Calculated properties

| Formula | System | Theory | Remark | Result |
|---|---|---|---|---|
| splitting of surface-bound CH3OH into surface-bound CH3O and H on the iridium (111) surface already carrying 1.9 ethylcyclopentadienyl ligands per square nanometer | slab area 1.61 × 10⁻¹⁴ cm² per cell | r2SCAN+rVV10//rev-vdW-DF2 | the same calculation in rev-vdW-DF2 missed its lab check on clean surfaces' barriers | activation energy from the adsorbed reactant 0.59 eV; reverse activation barrier from the separately adsorbed products 0.52 eV |
| Rh(111) surface step HCOOH(a) → CHOH(a) + O(a) (1.9 MeCp/nm² preadsorbed) | slab area 1.57 × 10⁻¹⁴ cm² per cell | rev-vdW-DF2 | this method missed its lab check on clean surfaces' barriers | activation energy from the adsorbed reactant 0.93 eV; reverse activation barrier from the separately adsorbed products 0.84 eV; E_TS relative to the gas-phase reactant 0.30 eV |
| HCOOH* → HCOO* + H* on acac-precovered Ru(10-15) (1.8 acac/nm²) | 1.69 nm² cell, acac: acetylacetonate | rev-vdW-DF2 | this method missed its lab check on clean surfaces' barriers; the barrier may be far too high, as the path may not begin at the reactant's lowest pose | activation energy from the adsorbed reactant 0.44 eV; reverse activation barrier from the separately adsorbed products 1.60 eV |
| bond-breaking step CH3OH* → CH2OH* + H* on fluorine-precovered molybdenum (321), 10.8 F nm⁻² | slab area 1.11 × 10⁻¹⁴ cm² per cell | optB88-vdW//rev-vdW-DF2 | the same calculation in rev-vdW-DF2 missed its lab check on clean surfaces' barriers | activation energy from the adsorbed reactant 1.20 eV; reverse activation barrier from the separately adsorbed products 0.50 eV; E_TS relative to the gas-phase reactant 0.49 eV; difference in gas-referenced transition-state energy between the covered and clean surfaces (covered − clean) 0.79 eV |